DFT results

When gaseous MoO2H⁺ (triplet, rearranged, cation of: hydridodioxomolybdenum) is calculated with ωB97X-D3(BJ), the shortest d(Mo–O) is 1.622 angstrom and the Mo-H internuclear distance is 2.688 angstrom.